Simulation summary

[r²SCAN] titanium aluminide (TiAl) (P4/mmm), L1₀, uniaxial tension along [100], other stresses relaxed (remark: run without spin, though a magnetic state lies lower at the highest stress): lowest phonon frequency (over a small supercell's wavevectors without the translations, negative if imaginary, at 10% tensile strain) = 3.11 THz, lowest phonon frequency (over a small supercell's wavevectors without the translations, negative if imaginary, at 12.5% tensile strain) = 2.55 THz
[PBEsol] CoFe (Pm-3m), in shear on (112) along [-1-11], other stresses relaxed: lowest phonon frequency (over a small supercell's wavevectors without the translations, negative if imaginary, at 14% shear strain) = 1.72 THz
[r²SCAN] beryllium telluride (BeTe) (F-43m), under [111] uniaxial tensile stress: lowest phonon frequency (over a small supercell's wavevectors without the translations, negative if imaginary, at 12.5% tensile strain) = 2.22 THz
[r²SCAN] platinum (Pt) (Fm-3m), pure shear stress on the (110) plane in the [1-10] direction (remark: a lower, probably false magnetic state was set aside): lowest phonon frequency (over a small supercell's wavevectors without the translations, negative if imaginary, at 3.5% shear strain) = 1.98 THz